{"formula": "Li2BeH4", "sg": "Pc, No. 7", "xc": "r²SCAN", "formation energy from the elements [eV/atom]": -0.32}
{"formula": "GdAc4S5", "sg": "I4/m, No. 87", "xc": "r²SCAN+rVV10", "formation energy from the elements [eV/atom]": -2.29}
{"formula": "Na4SnSe4", "sg": "P-421c, No. 114", "xc": "r²SCAN+rVV10", "density [g/cm^3]": 3.68, "formation energy with respect to competing phases [meV per atom]": -32, "E_coh [eV/atom]": 3.17, "expt.": "Na4SnSe4 (tetragonal): density = 3.61 g/cm³ (single crystal, calculated from X-ray cell)"}
{"formula": "Na2BaUOS4", "sg": "P4/mmm, No. 123", "xc": "r²SCAN", "lowest Γ-point optical vibrational wavenumber [cm⁻¹]": -75, "highest Γ-point phonon frequency without LO–TO splitting [cm⁻¹]": 489}
{"formula": "K3(CO3)F", "sg": "R-3c, No. 167", "xc": "r²SCAN", "density [g/cm^3]": 2.55, "formation energy with respect to competing phases [meV per atom]": 3, "E_coh [eV/atom]": 4.61}
{"formula": "SrPr4Pt5", "sg": "Cmcm", "xc": "BEEF-vdW", "mean atomic volume [Å^3/atom]": 25.8}
{"formula": "Na2Nb2Si3O12", "sg": "P213, No. 198", "xc": "r²SCAN", "mean atomic volume [Å^3/atom]": 13.7}
{"formula": "Ca2IrH4", "sg": "I4/mmm", "xc": "r²SCAN", "electrical resistivity due to phonon scattering at 300 K in the direction of highest conductivity, calculated with r²SCAN [μΩ·cm]": 30.90, "resistivity anisotropy ρ_max/ρ_min (r2SCAN)": 1.24, "r2SCAN electron-phonon resistivity at 77 K in the Ziman approximation [μΩ·cm]": 3.45, "temperature coefficient of the phonon-limited resistivity at 300 K in r2SCAN [% per K]": 0.458, "Drude relaxation time at 300 K (r2SCAN) [fs]": 17.3, "Drude plasma frequency calculated with r2SCAN [eV]": 2.93}
{"formula": "RhHgCd", "sg": "P4/mmm, No. 123", "xc": "r²SCAN", "density [g/cm^3]": 10.97, "formation energy with respect to competing phases [meV per atom]": -2, "E_coh [eV/atom]": 2.46, "Fermi-level density of states [per eV per atom]": 0.31}
{"formula": "AlSeF", "sg": "P-6m2, No. 187", "xc": "r²SCAN+rVV10", "magnetic moment per atom [μB/atom]": 0.00}
{"formula": "PNCl2", "sg": "Cmc21, No. 36", "xc": "r²SCAN+rVV10", "conduction-band density of states effective mass [m₀]": 3.23, "smallest principal value of the conduction-band effective mass tensor [m₀]": 1.26, "effective electron mass mn* in the direction of largest mass [m₀]": 2.70, "CB to CB+1 separation ΔE at the CBM k-point [eV]": 1.09, "m*_DOS,h [m₀]": 5.10, "minimum eigenvalue of the hole effective-mass tensor [m₀]": 2.43}
{"formula": "MnGe3Te4", "sg": "R3m, No. 160", "xc": "HSE06", "theoretical energy gap [eV]": 0.81}
{"formula": "AgBrCl6", "sg": "R-3, No. 148", "xc": "r²SCAN+rVV10", "theoretical energy gap [eV]": 0.71}
{"formula": "GaICl4", "sg": "C2", "xc": "rev-vdW-DF2", "formation energy from the elements [eV/atom]": -0.87}
{"formula": "NaBiTi2O6", "sg": "R32, No. 155", "xc": "HSE06", "theoretical Eg^dir [eV]": 3.26, "density [g/cm^3]": 6.25, "expt.": "Na0.5Bi0.5TiO3 (alloy, R3c): optical gap = 3.03 eV (ceramic, UV-visible); Na0.5Bi0.5TiO3 (alloy, rhombohedral perovskite, R3c): density = 6.01 g/cm³ (ceramic, X-ray density, powder XRD Rietveld)"}
{"formula": "double perovskite Sr2GaTaO6", "sg": "Fm-3m, No. 225", "xc": "r²SCAN", "magnetic moment per atom [μB/atom]": 0.00}